crystal  space group  system  theory  remark  result
Sc3As2Te  C2/m  -  MS1  -  DOS within ~0.4 eV of E_F 0.343 states/eV per atom
GaAlBP3  Imm2  -  TPSSh  -  theoretical bandgap energy 1.39 eV
SrAl12  C2/m  Ge incorporated on the Al sublattice (Ge_Al) (site 3 of 3), 1 in 24  r2SCAN meta-GGA  -  substitution energy 0.28 eV
Cs2KCdF6  C2/m  -  GAM  -  DOS within ~0.4 eV of E_F 0.726 states/eV per atom
Cu2ZnSiS2Te2  Fmm2  I substituting for Te, 1 in 8  DFT (PBEsol)  -  theoretical electronic gap between occupied and empty levels 0.000 eV
ZnGa2SnN4  I-4  -  DD-PBE0  -  theoretical largest E_g near the Fermi energy 1.919 eV; theoretical electronic gap between occupied and empty levels 1.919 eV
FeCoHfSi2  I-4m2  neutral Co-on-Fe antisite, 25-atom cell, from the pure elements  MACE-MPA-0 (machine-learned potential)  -  energy of formation -0.30 eV
In3Al3PAs5  P1  -  DFT (PBEsol)  -  theoretical largest E_g near the Fermi energy 0.721 eV; theoretical electronic gap between occupied and empty levels 0.721 eV
Si4C  I41/amd  P substituting for Si (next to 2 C), 1 in 40  HSE06 hybrid DFT  -  DOS within ~0.4 eV of E_F 0.079 states/eV per atom
CaHOF  Pmn21  (100) surface plane, 10.6 Å film  DFT-LDA  -  theoretical bandgap energy 4.19 eV
VMoC  P3m1  (11-20) surface plane, 7.4 Å film  HSEsol  -  work function Φ 3.85 eV
FeNi5  Cmmm  -  MACE-MPA-0 (machine-learned potential)  -  Hill shear modulus 96.88 GPa; isotropic Young's modulus in the Voigt–Reuss–Hill (VRH) scheme 251.1 GPa; VRH Poisson's ratio 0.296; longitudinal acoustic velocity (polycrystalline average) 6.188 km/s; transverse acoustic velocity v_T in polycrystalline form 3.332 km/s; Debye temperature derived from elastic moduli 496.8 K
GeSiC  Cm  neutral vacant C site (Va_C) (site 1 of 2), 36-atom cell, from the pure elements  HSE06 hybrid DFT  doubtful: it includes the strain energy of another functional's geometry  energy of formation 0.16 eV
CsHg2GaSe4  -  (001) thin film, about 9 Å thick (on the ordered crystal's own axes), with Cd for the outermost Hg  DFT (PBEsol)  -  mean distance to the closest neighbouring atom 2.583 Å; distance between the outermost atomic planes 7.361 Å; first-neighbor distance from a substitutional site to the film's host atoms 2.456 Å
MgLaPtGe2  I-4m2  neutral La on the Mg site (La_Mg), 25-atom cell, from the pure elements  SevenNet-0 (machine-learned potential)  -  energy of formation 0.72 eV
LaRhGa  P63/mmc  (11-20) surface plane, 8.7 Å film  r2SCAN+SOC  -  DOS within ~0.2 eV of E_F 0.699 states/eV per atom
TiV3  P4/nmm  -  SevenNet-l3i5 (machine-learned potential)  without LO-TO splitting  highest phonon wavenumber at q = 0 (without LO–TO splitting) 217 cm⁻¹
ordered Cd0.875Zn0.125O  P4/mmm  Cu incorporated on the Cd sublattice (Cu_Cd) (site 3 of 4), 1 in 14  r2SCAN meta-GGA  -  lattice parameter along the a axis 4.666 Å; c lattice constant 9.248 Å; average distance from the impurity site to the 6 nearest atoms 2.193 Å; relative change in volume per atom -1.796 %
TiCoAl  I4mm  -  EAM (force field)  doubtful: it relaxed to a cell whose proportions differ from the given one's by over 8%  lowest q = 0 optical phonon frequency ν_opt (minus sign if imaginary) 176.2 cm⁻¹
Ag5SnSe6  C2/m  (010) surface, 11.6 Å film  r2SCAN+SOC  -  DOS within ~0.2 eV of E_F 0.488 states/eV per atom
PdCuSn  I4/mmm  (001) surface plane, 20.3 Å film  HSE06 hybrid DFT  doubtful: it includes the strain energy of another functional's geometry  surface energy γ 0.83 J m-2
ScAgTe2  P-3m1  (10-10) surface plane, 10.8 Å film  HISS+SOC  -  E_vac − E_CBM 4.31 eV
δ-Al3Ni2  P-3m1  -  SCAN  -  DOS within ~0.4 eV of E_F 0.282 states/eV per atom
BaRh3Ge2  P6/mmm  -  HSEsol  -  bulk modulus B_0 151 GPa
Ga2Te5  I4/m  Al incorporated on the Ga sublattice (Al_Ga), 1 in 16  DFT (PBEsol)  -  substitution energy -0.26 eV
TiTaCo2  P4/mmm  neutral vacant Ta site (Va_Ta), 32-atom cell  r2SCAN+rVV10  -  DOS within ~0.4 eV of E_F 0.918 states/eV per atom
FeRh4CuGa2  P4/mmm  neutral vacant Fe site (Va_Fe), 32-atom cell, from the pure elements  DFT (PBEsol)  -  energy of formation 1.63 eV
Ge7S2Se4Te  Cm  -  HSEsol  -  theoretical largest E_g near the Fermi energy 0.340 eV; theoretical electronic gap between occupied and empty levels 0.340 eV
K2ZnGe2O6  C2221  Hg substituting for Zn, 1 in 4  HSE06 hybrid DFT  -  substitution energy 3.04 eV
MgGeAs2  I-42d  Ru incorporated on the Mg sublattice (Ru_Mg), 1 in 10  PBEsol+DMFT  -  highest long-lived on-site d-electron moment in the paramagnetic (PM) phase 0.518 Bohr magnetons; largest instantaneous d-electron local moment 1.475 Bohr magnetons
Hf2TaSe6  R-3  sheet, 3 layers  r2SCAN+rVV10  -  DOS within ~0.2 eV of E_F 0.406 states/eV per atom
ZnInSn  F-43m  (110) surface plane, 4.6 Å film  HSE06 hybrid DFT  doubtful  DOS within ~0.2 eV of E_F 0.459 states/eV per atom